Simulation summary

r2SCAN+rVV10 predicts that ZrSnTe (P4/nmm) has a rigidity modulus of 60 GPa and a Young's modulus of elasticity of 148 GPa.
r2SCAN+rVV10 gives Cs2P2S6 (Immm) a crystallographic density D_x of 2.94 g/cc, an energy relative to competing phases of -66 meV atom⁻¹ and an E_coh of 3.56 eV/atom.